DFT results

Q: What does PW91 give for MgZnTeSe in R3m (remark: doubtful: it includes the strain energy of another functional's geometry)?
A: The enthalpy of mixing ΔH<sub>mix</sub> from the R3m end members MgZnSe<sub>2</sub> and MgZnTe<sub>2</sub> is 73.67 meV atom⁻¹.

Q: What does optB88-vdW give for Mg2Zn2Te3Se in R3m (remark: doubtful: it includes the strain energy of another functional's geometry)?
A: The enthalpy of mixing ΔH<sub>mix</sub> from the R3m end members MgZnSe<sub>2</sub> and MgZnTe<sub>2</sub> is 43.04 meV atom⁻¹.